At the evGW0@PBEsol level, ordered OsSi0.5Ge0.5 (space group P21, no. 4) shows a calculated band gap of 0.74 eV.
At the HSE06 hybrid DFT level, Rb2RhF6 (11-20) (space group P-3m1, no. 164) (8.8 Å film) (remark: doubtful: it includes the strain energy of another functional's geometry) shows a surface energy of 0.32 J/m².
According to PBEsol+DMFT, MnPt8 (space group I4/mmm) has a largest lasting moment of a d shell in the paramagnet of 3.956 μB and a largest instantaneous moment of a d shell of 4.061 μB.
According to SOGGA, ordered Hf0.5Ti0.5V5 (space group C2/m, no. 12) has a formation energy of 0.09 eV per atom.
At the DFT-LDA level, a neutral missing S atom (VS) (next to 2 Pt and 1 Ti) in TiSnPtS6 (space group Cm, no. 8) (27-atom cell, from the pure elements) (remark: doubtful: it includes the strain energy of another functional's geometry) shows a formation energy of 2.35 eV.
According to DFT (PBEsol), the (100) surface of La2ScTe2S2 (space group I4/mmm) (4.8 Å film) has a density of states within about 0.2 eV of the Fermi level of 0.863 states/eV per atom.
At the DFT (PBEsol) level, a (010) film of Ti5TaCo6 (about 12 Å thick ({110} on the underlying cubic axes), with Pt for the outermost Co) (remark: doubtful) shows a magnetic moment of 0.03 μB per atom.
According to MGGAC, Al on the Sn site (AlSn) (site 2 of 4) in a sheet of HfSn4SSe9 (12.5% Al) (remark: doubtful) has a work function of 6.78 eV.
According to SCAN+rVV10, Y2Pd3RhGe4 (space group C222, no. 21) has a density of states within about 0.4 eV of the Fermi level of 0.461 states/eV per atom.
According to MACE-MPA-0 (machine-learned potential), Ni substituting for Pd in Pd3Se8 (space group R-3) (1 in 9) has a substitution energy of 0.25 eV.
At the HSE06 hybrid DFT level, Pt on the Fe site (PtFe) in rhombohedral bismuth iron oxide (space group R3c, no. 161) (1 in 8) (remark: doubtful: it includes the strain energy of another functional's geometry) shows a substitution energy of 4.63 eV.
According to DFT (PBEsol), YScAuAg (110) (space group P4mm, no. 99) (4.9 Å film) has a work function of 3.44 eV.
At the N12 level, Nb5Mo4Al (space group P4/mmm, no. 123) shows a density of states within about 0.4 eV of the Fermi level of 0.720 states/eV per atom.
At the MACE-MPA-0 (machine-learned potential) level, Ir on the Pt site (IrPt) in PtAl8 (space group I4/mmm, no. 139) (1 in 8) shows a substitution energy of 0.05 eV.
At the HSE06 hybrid DFT level, TiMnO4 (space group P21/c) shows a calculated widest gap near the Fermi level of 2.144 eV, a calculated gap between filled and empty levels of 2.144 eV and a largest spin moment on one atom of 2.702 μB.
At the MACE-MPA-0 (machine-learned potential) level, Mg2ZrO4 (space group C2/m, no. 12) shows a volume of 13.5 Å³ per atom.
According to MACE-MPA-0 (machine-learned potential), V12IrRh3 (space group Fm-3, no. 202) has a volume of 13.4 Å³ per atom.
At the HLE17 level, Sc2CSe (11-20) (space group R3m, no. 160) (5.6 Å film) shows an electron affinity of 3.37 eV.
At the rev-vdW-DF2 level, RuPt5 (space group P4/mmm, no. 123) (remark: doubtful: it includes the strain energy of another functional's geometry) shows a formation energy of -0.01 eV per atom.
At the DFT (PBEsol) level, Cu7Ag (space group P-6m2, no. 187) shows a density of states within about 0.4 eV of the Fermi level of 0.339 states/eV per atom, a highest zone-centre vibration of the computed cell of 252.9 cm⁻¹ and an energy of mixing from Ag and Cu in the P63/mmc structure of 52.37 meV/atom.
At the DFT (PBEsol) level, the (010) surface of In5N2As2Sb (space group Cm) (4.0 Å film) shows an electron affinity of 3.72 eV.
At the MACE-MPA-0+D3(BJ) (machine-learned potential) level, Sn on the Zn site (SnZn) in wurtzite-derived Zn2PN3 (1 in 12) shows a substitution energy of 2.61 eV.
According to PBEsol+SOC, UCu2P2 (11-20) (space group P-3m1, no. 164) (5.8 Å film) has a calculated band gap of 0.00 eV.
At the DFT (PBEsol) level, Sr2Ca2Mg2P2BiSb (space group Cm) shows a hole mass (harmonic mean over directions) of 0.352 m_e and an energy of mixing from SrCaMgPSb and SrCaMgPBi in the Cmc21 structure of 0.777 meV/atom.